First-principles data

formula & space group & case & method & remark & electron effective mass [m_e] \\
\hline
monoclinic GeSi₅ & P2/m & at 3 GPa & DFT (PBEsol) & doubtful & 0.25 \\
trigonal ordered W₀.₅Mo₀.₅Se₁.₅Te₀.₅ & P3m1 & [112̄0] axis strained by -2.25%, remaining dimensions unchanged & GLLB-SC & doubtful & 0.51 \\
Ga5AlN6 & R3 & +1.6% uniaxial strain along [0001] & PBE+D3 & - & 0.18 \\
monoclinic Hf₃Si₃N₈ & Pm & - & DFT (PBE) & - & 0.60 \\
BaPbZr2O6 & I4mm & +0.8% biaxial strain in the (001) plane & DFT (PBEsol) & - & 0.58 \\
HfZr3O8 & P-4m2 & +0.8% biaxial strain in the (001) plane & r2SCAN meta-GGA & - & 0.88 \\
monoclinic cadmium metastannate & Cm & - & DFT (PBE) & - & 0.11 \\
monoclinic GeHf₂N₄ & Pm & - & DFT (PBE) & doubtful & 0.42 \\
orthorhombic H₂SeO₄ & P2₁2₁2₁ & - & r²SCAN+rVV10 & - & 0.61 \\
Dion–Jacobson layered perovskite CsLaNb₂O₇ & - & -1% [100] uniaxial strain & RPBE & - & 0.51 \\
AlGa4As5 & I-4 & - & WC & - & 0.04 \\
Al2SeS & R3m & - & DFT-LDA & - & 0.43 \\
chalcopyrite-type zinc germanium phosphide & - & -3% (001) biaxial strain & AM05 & - & 0.32 \\
2H-tungsten disulfide & - & -0.75% [112̄0] uniaxial strain & r²SCAN+D3(BJ) & doubtful & 0.53 \\
monoclinic hafnium trisulfide & P2₁/m & +4.5% (001) biaxial strain & r²SCAN+rVV10 & - & 0.64 \\
Sb2AsPO10 & C2 & -1.5% uniaxial strain along [001] & revPBE+D3(BJ) & - & 0.56 \\
HfGeSi2O8 & C2 & - & DFT (PBEsol) & - & 0.62 \\
trigonal ordered GaTe₀.₂₅Se₀.₂₅S₀.₅ & P3m1 & - & optB86b-vdW & - & 0.13 \\
orthorhombic KLaHf₂O₆ & Amm2 & - & revPBE & - & 0.93 \\
tetragonal SrAl₂TiO₆ & P4/mmm & - & DFT (PBEsol) & - & 0.88 \\
tetragonal ordered CaZr₀.₅Ti₀.₅O₃ & P4/mmm & - & DFT (PBEsol) & - & 0.58 \\
monoclinic ordered Mg₀.₇₅Zn₀.₂₅O & C2/m & -3.6% (001) biaxial strain & vdW-DF-C09 & - & 0.32 \\
hexagonal InScO₃ & P6₃/mmc & +1.5% equibiaxial strain in (0001), other strain components zero & rev-vdW-DF2 & - & 0.29 \\
ordered Hf₀.₅Zr₀.₅Se₂ & - & 2D slab, uniaxial ε = +1% along the shortest lattice translation & DFT-LDA & doubtful: the gap is so narrow that the bands may be inverted & 0.28 \\